ZnSr$_{4}$O$_{5}$ (#79)
functional: G0W0 from r2SCAN
computed difference between the direct and fundamental G0W0 band gaps without excitonic effects: 0.05 eV

double perovskite Ba2ScNbO6 (Fm-3m)
functional: G0W0 from r2SCAN
computed difference between the direct and fundamental G0W0 band gaps without excitonic effects: 0.00 eV

alpha-dibismuth trimolybdenum dodecaoxide
functional: G0W0 from r2SCAN
computed difference between the direct and fundamental G0W0 band gaps without excitonic effects: 0.03 eV

calcium ferrite-type magnesium aluminium oxide
functional: G0W0 from r2SCAN
computed difference between the direct and fundamental G0W0 band gaps without excitonic effects: 0.00 eV

Zr3GeO8 (I-42m)
functional: G0W0 from r2SCAN
computed difference between the direct and fundamental G0W0 band gaps without excitonic effects: 0.22 eV

cadmium telluromolybdate (#113)
functional: G0W0 from r2SCAN
computed difference between the direct and fundamental G0W0 band gaps without excitonic effects: 0.07 eV

calcio-olivine (calcium orthosilicate)
functional: G0W0 from r2SCAN
computed difference between the direct and fundamental G0W0 band gaps without excitonic effects: 0.14 eV

MgB$_{2}$C$_{2}$ (#58)
functional: G0W0 from r2SCAN
computed difference between the direct and fundamental G0W0 band gaps without excitonic effects: 0.44 eV

n = 3 Ruddlesden-Popper Ti$_{3}$Ca$_{4}$O$_{10}$
functional: G0W0 from r2SCAN
computed difference between the direct and fundamental G0W0 band gaps without excitonic effects: 0.05 eV

Na$_{6}$O$_{9}$S$_{2}$ (#225)
functional: G0W0 from r2SCAN
computed difference between the direct and fundamental G0W0 band gaps without excitonic effects: 0.02 eV

ordered Mg$_{0.8}$Zn$_{0.2}$O (#12)
functional: G0W0 from r2SCAN
computed difference between the direct and fundamental G0W0 band gaps without excitonic effects: 0.54 eV

K2SnP2 (Ibam)
functional: G0W0 from r2SCAN
computed difference between the direct and fundamental G0W0 band gaps without excitonic effects: 0.14 eV